Calculated properties

PbGeAs2 in I-42d by PBEsol → energy of formation 0.12 eV per atom
H2SeCl in P1 by r2SCAN0 → calculated smallest direct gap 4.704 eV
TaMgSb in P4/nmm by MS-B86bl → volume 21.2 Å³ per atom
MoTaGe2Si2 in Amm2 by AM05 → energy of formation -0.40 eV per atom